- Sr3Ni4Ge4 (space group I-43m), neutral Ge-on-Ni antisite, 33-atom cell, from the pure elements: BEEF-vdW (remark: doubtful: it includes the strain energy of another functional's geometry) E<sub>f</sub> 1.13 eV
- Ni<sub>5</sub>Pt<sub>4</sub>Mn (space group #83), (101) surface, 9.2 Å thick layer: vdW-DF-cx net magnetic moment μ 0.80 μ_B/atom
- Ag3SI (space group R3), Te substituting for I, 1 in 9: DFT (PBEsol) substitutional energy 1.04 eV
- stibnite antimony sulfide (space group #62), arsenic substituting for sulfur (As<sub>S</sub>) (2-fold site), substitution level 1/24: r2SCAN+rVV10 (remark: doubtful) theoretical widest gap in the density of states around E<sub>F</sub> 0.636 eV; vs expt.: undoped Sb2S3 (Pnma): band gap = 1.7 eV (0 K)
- α-calcium fluoride, nickel substituting for calcium (Ni<sub>Ca</sub>), substitution level 1/8: DFT (r2SCAN) (remark: doubtful: the cell's symmetry or starting geometry may have kept it from a lower structure) mean dopant-site bond length (CN = 8) 2.240 Å
- Sc<sub>2</sub>S (space group #129), (101) surface, 10.1 Å thick layer: DFT (r2SCAN) γ<sub>surf</sub> 1.37 J/m^2
- Ni<sub>4</sub>IrCa<sub>2</sub>Sb<sub>3</sub> (space group #21), germanium substituting for antimony (Ge<sub>Sb</sub>) (4-fold site), substitution level 1/9: DFT (r2SCAN) substitutional energy 0.06 eV
- Pd<sub>3</sub>PtSe<sub>8</sub> (space group #12): rVV10 mean atomic volume 21.2 Å3/atom
- Pt2Si (space group I4/mmm): r2SCAN+SOC density of states N(E) averaged over approximately E<sub>F</sub> ± 0.4 eV 0.267 states/eV per atom
- W<sub>2</sub>VSi<sub>6</sub> (space group #21), (001) surface, 12.9 Å thick layer: DFT (PBEsol) work function Φ 4.40 eV
- Mo<sub>2</sub>W<sub>4</sub>C<sub>3</sub> (space group #8): hybrid DFT (HSE06) theoretical band gap E<sub>g</sub> 0.00 eV
- OsThSi<sub>3</sub> (space group #107), neutral vacant silicon site (Va<sub>Si</sub>) (5-fold site), 25-site supercell, all Δμ = 0 relative to the elemental phases: r2SCAN-L (remark: doubtful: it includes the strain energy of another functional's geometry) E<sub>f</sub> 1.70 eV
- Ru<sub>2</sub>Ni<sub>2</sub>VSi<sub>3</sub> (space group #115): DFT (PBEsol) mean atomic volume 12.0 Å3/atom
- Al<sub>4</sub>CuNi (space group #164), (10-10) surface, 4.9 Å thick layer: DFT (r2SCAN) work function Φ 4.47 eV
- ZrTi4VN6 (space group P1), neutral Ti vacancy (site 4 of 4), 36-atom cell, from the pure elements: rev-vdW-DF2 (remark: doubtful: it includes the strain energy of another functional's geometry) E<sub>f</sub> 2.80 eV
- SnCu<sub>2</sub>Zr (space group #194), (10-10) surface, 11.1 Å thick layer: DFT (PBEsol) γ<sub>surf</sub> 1.94 J/m^2
- BiAs7Se12 (space group Pm): DFT (PBEsol) hole effective mass (harmonic mean over directions) 0.339 mₑ
- InPt<sub>4</sub>Y<sub>2</sub>Ge<sub>3</sub> (space group #21), gallium substituting for germanium (Ga<sub>Ge</sub>) (8-fold site), substitution level 1/9: PET-MAD-S 1.6 (machine-learned potential) substitutional energy -0.43 eV
- Sn<sub>2</sub>Ni<sub>4</sub>Sm (space group #140): DFT (r2SCAN) mean atomic volume 16.5 Å3/atom
- CoPtO<sub>2</sub> delafossite, tellurium substituting for cobalt (Te<sub>Co</sub>), substitution level 1/7: r2SCAN+rVV10 substitutional energy 5.69 eV
- Pd<sub>2</sub>Cr<sub>2</sub>W<sub>3</sub>MoN<sub>2</sub> (space group #69): DFT (r2SCAN) E<sub>f</sub> 0.00 eV atom⁻¹
- Ce<sub>2</sub>N<sub>2</sub>Se (space group #164), (10-11) surface, 9.1 Å thick layer: hybrid DFT (HSE06) ionization potential 2.85 eV
- Fe<sub>2</sub>TiZr<sub>3</sub>As<sub>3</sub> (space group #38): DFT (r2SCAN) average distance between Zr and its 11 nearest neighbours 2.909 Å
- Cu<sub>6</sub>Sr<sub>2</sub>As<sub>5</sub> (space group #139), (101) surface, 4.1 Å thick layer: DFT (r2SCAN) γ<sub>surf</sub> 0.79 J/m^2
- W<sub>3</sub>TaS<sub>5</sub>Se<sub>3</sub> (space group #8), neutral antisite sulfur on the selenium sublattice (S<sub>Se</sub>) (site 1 of 3), 24-site supercell, all Δμ = 0 relative to the elemental phases: vdW-DF-cx (remark: doubtful: it includes the strain energy of another functional's geometry) E<sub>f</sub> -0.84 eV
- VTa<sub>2</sub>O<sub>6</sub> (space group #12), neutral vacant vanadium site (Va<sub>V</sub>), cell size N<sub>atoms</sub> = 36: r2SCAN+D3(BJ) theoretical ε(lowest unoccupied) − ε(highest occupied) 0.172 eV
- Zr8C2SO (space group C2/m): DFT (LDA) density of states N(E) averaged over approximately E<sub>F</sub> ± 0.4 eV 0.776 states/eV per atom
- VMo2S4 (space group P-1), Ta substituting for V, 1 in 4: DFT (PBEsol) degree of spin polarisation around E<sub>F</sub> -2.68 %, total spin magnetic moment of the cell 0.729 Bohr magnetons, maximum atom-resolved spin moment 1.476 Bohr magnetons
- trinickel phosphide (Ni<sub>3</sub>P), film, in (001) orientation,, roughly 10 Å in thickness, outermost Ni sites occupied by Co: PBEsol+DMFT theoretical band gap E<sub>g</sub> 0.00 eV
- ScY<sub>5</sub>Sb<sub>6</sub> (space group #12), tellurium substituting for antimony (Te<sub>Sb</sub>) (site 2 of 2), substitution level 1/18: BLYP (remark: doubtful: it includes the strain energy of another functional's geometry) substitutional energy -0.73 eV
- TlHg<sub>2</sub>AgS<sub>4</sub> (space group #121), cadmium substituting for mercury (Cd<sub>Hg</sub>), substitution level 1/8: hybrid DFT (HSE06) (remark: doubtful: it includes the strain energy of another functional's geometry) substitutional energy -1.08 eV
- ytterbium hexaboride (YbB<sub>6</sub>) (space group #221), (110) surface, 14.5 Å thick layer: DFT (PBEsol) γ<sub>surf</sub> 3.25 J/m^2